Crystal, Space group, Case, Functional, Remark, Result
KCuNiF6, P4/nmm, (101) surface, r²SCAN+U, -, ionization energy 8.38 eV
SrCuZnF7, "P21, #4", -, r²SCAN, -, highest magnetic moment on any atom 1.19 μB; Js 0.00 T; energy change from FM to the most stable non-FM ordering -21 meV per magnetic atom
Ni4GaAl2, I4/mmm, -, r²SCAN, -, mean atomic volume 11.6 Å3/atom
Al2TiTe5, "C2/m, #12", -, r²SCAN+rVV10, -, mean atomic volume 31.5 Å3/atom
PtSi2P4, "P3, #143", -, r²SCAN+rVV10, -, heat of formation -0.38 eV/atom
Rb7Mn2I11, "C2/c, #15", -, r²SCAN+U+rVV10, -, heat of formation -1.43 eV/atom
V6RuTl, Pm-3, (110) surface, r²SCAN, -, workfunction 3.79 eV
Y2MnBBi, "P-1, #2", -, r²SCAN+rVV10, -, volumetric mass density 6.67 g/cm³; decomposition energy ΔEd (compound minus competing phases) 215 meV atom⁻¹; cohesive energy (E_coh) 4.68 eV/atom; density of states at the Fermi energy 0.46 per eV per atom
LuMn2GaGe, "I4mm, #107", -, r²SCAN, -, volumetric mass density 8.11 g/cm³; decomposition energy ΔEd (compound minus competing phases) 18 meV atom⁻¹; cohesive energy (E_coh) 3.98 eV/atom; density of states at the Fermi energy 0.49 per eV per atom
Cr2GeO5, "P21/c, #14", -, r²SCAN+U, -, heat of formation -2.20 eV/atom
Ca2TiReO6(100) surface, "P21/c, #14", -, r²SCAN, -, surface energy per unit area 1.51 J/m2
InBi, P42/mnm, -, r²SCAN+rVV10, -, volumetric mass density 6.72 g/cm³; decomposition energy ΔEd (compound minus competing phases) 75 meV atom⁻¹; cohesive energy (E_coh) 2.56 eV/atom; density of states at the Fermi energy 0.01 per eV per atom
lammerite (copper(II) arsenate), -, -, "r²SCAN+DMFT at 600 K, paramagnetic", -, largest instantaneous local magnetic moment along one axis from DMFT 0.95 μB; largest persistent on-site moment along one axis in the paramagnetic DMFT solution 0.89 μB
AgGeSiTe4, "C2/m, #12", -, r²SCAN+rVV10, -, heat of formation -0.07 eV/atom
BaAu2O2, I41/amd, -, HSE, -, calculated direct band gap 2.62 eV
LiFeSe2, "Cm, #8", -, HSE, -, mean atomic volume 23.4 Å3/atom
Ti2SnO6, "P-421m, #113", -, r²SCAN+rVV10, -, magnetic moment per atom 0.00 Bohr magnetons per atom
fergusonite lanthanum niobate, -, -, r²SCAN, -, shear modulus 39 GPa; Young's modulus (Y) 104 GPa
Mg3InN3, "P21/c, #14", -, r²SCAN, -, heat of formation -0.64 eV/atom
V2AgAl, "I4/mmm, #139", -, r²SCAN, -, calculated VBM–CBM gap 0.00 eV
SmMn2Si2, "I4/mmm, #139", -, r²SCAN, -, mean atomic volume 17.3 Å3/atom
NdZr3Ta2, "P-3m1, #164", -, r²SCAN, 4f moments left out, magnetic moment per atom 0.00 Bohr magnetons per atom
VWN3, P21/c, -, r²SCAN, -, heat of formation -0.78 eV/atom
Si3B10C, "Cm, #8", -, r²SCAN+rVV10, -, magnetic moment per atom 0.00 Bohr magnetons per atom